amorphous In-Ga-Zn oxide (In:Ga:Zn = 10:1:1), O atom (neighbours In at 2.01 Å (which has 5 O), In at 2.08 Å (6 O); 3.85 Å from the defect) at an O vacancy (charge +2; the missing O was bonded to 2 In and 1 Ga; nearest metals Ga at 1.3 Å, In at 2.4 Å, In at 2.5 Å, Zn at 2.9 Å and In at 3.3 Å), 1 eV broadening, energy scale calibrated to ZnO's measured peak / r2SCAN with half a core hole (remark: not checked against measurements; a learned potential made the glass; includes a lasting rearrangement of the glass) / O K-edge absorption cross section at the 1st of 4 peaks: 1.14 Mb / σ_abs at O K-edge peak 2 of 4: 0.84 Mb / maximum cross-section of the 3rd of 4 peaks in the O K-edge absorption spectrum: 0.44 Mb / O K-edge absorption cross section at the 4th of 4 peaks: 0.61 Mb
AlSb(111) surface [F-43m], 21.4 Å slab, relaxed in the 1×1 cell, cut between atomic planes 2.67 Å apart, with Al outermost on one side and Sb on the other, on the side cut with Sb outermost, for the Al atom 0.79 Å below the outermost atom / r²SCAN (remark: the clean faces are a reconstruction, which may need heat to form; may depend on the slab's thickness) / atomic displacement along the outward surface normal from the bulk-truncated position: 0.03 Å / lateral displacement relative to the bulk-terminated position: 0.00 Å / QTAIM atomic charge: 1.73 e / nearest Al–Sb separation: 2.642 Å / atomic moment μat: 0.01 μB
the reaction Al(acac)(CH3)* → Al(acac)* + CH3* on Al-terminated NiAl(100), acac: acetylacetonate / r2SCAN+rVV10//rev-vdW-DF2 (remark: this method puts whole depositions too far uphill) / reaction energy E_rxn, non-interacting separate adsorbates: 0.63 eV
the gas-phase ligand exchange WF6 + In(CH3)3 → W(CH3)F5 + In(CH3)2F / ωB97M-V//ωB97X-D3(BJ) (ωB97X-V for some structures) / Eckart-barrier tunneling enhancement factor at the highest saddle point at 100 °C: 1 / Eckart-barrier tunneling enhancement factor at the highest saddle point at 200 °C: 1 / Eckart-barrier tunneling enhancement factor at the highest saddle point at 300 °C: 1 / Eckart-barrier tunneling enhancement factor at the highest saddle point at 400 °C: 1
gaseous Si(allyl)(OMe)3, name: (allyl)trimethoxysilane / PBE0-D3(BJ)//ωB97X-D3(BJ) (remark: not checked against measurements) / adiabatic ionization energy: 8.12 eV
layer of SiO2 on top of Si3N4, added P atom (bonded to 3 N at 1.62 to 1.66 Å; 2.0 Å into the amorphous Si3N4 from the interface) at a Si dangling bond (backed by three N) with P in place of the Si (charge +1; spin moment 1 μB; 2.0 Å into the amorphous Si3N4 from the interface) in a stack / HSE (remark: one small model of the interface) / ground-state P partial charge from intrinsic atomic orbitals: 1.42 e
wurtzite AlN [P63mc], B–Y defect pair (B_Al–Y_Al), charge -1, spin 1/2, about Cs symmetry, nucleus: Y with 5 N at 2.16 to 2.62 Å, part of the defect, 3.17 Å from the atom with the most spin / HSE (remark: the isotropic part lacks core polarization) / isotropic HFCC of ⁸⁹Y: -17.5 MHz / Y-89 axial HFCC b (A∥ = a_iso + 2b): -0.68 MHz
baddeleyite-type HfO2, Tc on the Hf site, charge +2, spin 1/2, about C1 symmetry, nucleus: O with 1 Tc at 1.98 Å and 2 Hf at 2.10 to 2.12 Å, 1.98 Å from the atom with the most spin / HSE / ¹⁷O isotropic hyperfine coupling constant: -0.07 MHz / ¹⁷O dipolar hyperfine coupling T (A∥ = a_iso + 2T): -4.83 MHz / ¹⁷O NQCC: -5.35 MHz / asymmetry parameter η: 0.31 / net spin within the atom's Voronoi cell: 0.012 electrons / atomic p spin population ρp (PAW sphere): 0.002 electrons
amorphous In-Zn-O with In:Zn = 1:5, O atom (bonded to 4 Zn; 3.73 Å from the defect) at interstitial H (charge -1; as H on metal; nearest metals In at 1.8 Å, Zn at 2.7 Å, In at 2.8 Å, Zn at 2.9 Å and Zn at 2.9 Å) / LAK on r2SCAN geometries (remark: such values missed their lab check; a learned potential made the glass; usually not the lowest form at this charge; includes a lasting rearrangement of the glass) / nuclear quadrupole coupling constant C_Q of ¹⁷O: 2.08 MHz
low quartz (SiO2), Zr–O defect pair (Zr_Si–O_i), net spin 1 μB at charge -1 and 0 μB at charge -2, in a metastable form at charge -2 / r²SCAN (remark: the carrier changes its orbital on the way; one vibration describes it poorly; such barriers missed their lab check, and real ones can be far lower) / classical barrier to electron trapping by the defect in charge state -1, from configuration-coordinate curves: 0.30 eV / Marcus electron-capture barrier, q = -1: 0.10 eV
amorphous Ga-Zn-O with Ga:Zn = 5:1, Ga atom (bonded to 6 O; to 5 O without the defect; 3.97 Å from the defect) at interstitial H (charge -1; as a hydroxyl; nearest metals Ga at 2.4 Å, Ga at 2.5 Å, Ga at 2.5 Å, Ga at 2.6 Å and Zn at 2.6 Å) / HSE06 on r2SCAN geometries (remark: such values missed their lab check; a learned potential made the glass; metals trap two of the electrons; includes a lasting rearrangement of the glass) / ⁷¹Ga C_Q: -17.1 MHz
CH(ads) on Si-terminated t-WSi2(112) (Cl precoverage = 4.8 nm⁻²), 1.24 nm² cell / rev-vdW-DF2 (remark: this method missed its lab check on clean surfaces) / energy of formation from CH4(g) and H2(g): 0.83 eV